First-principles data

PBEsol (partly with r2SCAN force constants) + T-matrix and Boltzmann transport predicts that selenium replacing oxygen in monoclinic gallium(III) oxide (three-coordinated O site next to two octahedral Ga, defect charge +2, Se relaxed away from the ideal site, carrier scattering omitted, defect concentration 1×10²⁰ cm⁻³) (remark: the same calculation in r2SCAN missed its lab check on dopants that give free carriers; the defect's scattering is probably a little low; the longest shear waves are probably too slow) has a mean inverse phonon lifetime at 1 THz from defect-induced force-constant changes alone of 2.6 ns⁻¹.